Task: estimate the HISS result for an O vacancy with 2 added H near the a-SiO2/a-InGaZnO4 interface (model 2) (z = 3.2 Å into amorphous InGaZnO4, with z = 0 at interface 1) (remark: one site in one model; a nearby site is lower; a lower state of another sort isn't counted; a lower structure may be missing; the passivant doesn't stay bonded at the defect; the defect moves or rebonds away from this site; an unsure charge correction; its depth differs with its charge; not checked against measurements).
Answer: Eb relative to 2 free H atoms (positive if bound), EF at the VBM of a-InGaZnO4 12.73 eV and binding energy of 2 H relative to free atoms (positive = bound), with the Fermi level at midgap of amorphous InGaZnO4 9.18 eV

Task: estimate the HSE result for defect complex V_O + 2 H near the heterointerface of an amorphous Al2O3 film on amorphous InGaZn4O7 (z = 1.0 Å into amorphous InGaZn4O7, with z = 0 at interface 1) (remark: one site in one model; a lower structure may be missing; not checked against measurements).
Answer: passivation energy gain relative to 2 free H atoms (positive = bound), for charge +2 both with and without the added atoms 5.19 eV and Eb relative to 2 free H atoms (positive if bound), EF at the CBM of a-InGaZn4O7 5.19 eV

Q: What does r²SCAN give for defect complex V_O + 2 H near the heterointerface of an amorphous Al2O3 film on amorphous InGaZnO4 (z = 0.6 Å into amorphous Al2O3, with z = 0 at interface 1) (remark: one site in one model; a lower structure may be missing; not checked against measurements)?
A: The passivation energy gain relative to 2 free H atoms (positive = bound), for charge +2 both with and without the added atoms is 4.59 eV.

Q: What does HSE give for a Si vacancy with added 2 H near the interface of Si3N4 on Si(001) (3.8 Å into the Si from interface 1) (remark: one site in one model; includes a wider rearrangement of the stack; not checked against measurements)?
A: The passivation energy gain relative to 2 free H atoms (positive = bound), for charge +2 both with and without the added atoms is 5.79 eV and the binding energy (positive if bound) relative to 2 free H atoms (Fermi level at the VBM of Si) is 5.79 eV.

Task: estimate the r²SCAN result for defect complex V_O + 2 H near the heterointerface of an amorphous HfO2 film on amorphous InGaZn4O7 (z = 0.9 Å into amorphous InGaZn4O7, with z = 0 at interface 2) (remark: one site in one model; includes a wider rearrangement of the stack; not checked against measurements).
Answer: binding energy of 2 H relative to free atoms (positive = bound), with the Fermi level at midgap of amorphous InGaZn4O7 7.90 eV and Eb relative to 2 free H atoms (positive if bound), EF at the CBM of a-InGaZn4O7 6.80 eV

Q: What does HISS give for defect complex V_O + 2 H near the heterointerface of an amorphous HfO2 film on amorphous InGa3Zn2O8 (z = 2.5 Å into amorphous InGa3Zn2O8, with z = 0 at interface 1) (remark: one site in one model; not checked against measurements)?
A: The passivation energy gain relative to 2 free H atoms (positive = bound), for charge +1 both with and without the added atoms is 4.95 eV and the passivation energy gain relative to 2 free H atoms (positive = bound), for charge 0 both with and without the added atoms is 4.27 eV.